{"compound": "surface-fluorinated monoclinic HfO₂(001) bearing 7.6 bridging fluorine atoms per square nanometer", "system": "surface Hf atom (bonded to 4 O and 2 F, and to F of the adsorbate; 1.0 Å below the adsorbate-free surface's top heavy atom) beside reacted ClF3 (split into ClF2 (on O) and F (on Hf)), 0.95 nm⁻² coverage", "method": "r2SCAN on r2SCAN+rVV10 geometries", "remark": "one of several forms of this termination; the surface is metastable, as it has a lower form; other products may be lower", "Bader atomic charge q(Hf) in the electronic ground state [e]": 2.72, "Q_Bader of Hf (final state, incl. core-hole charge) [e]": 2.90}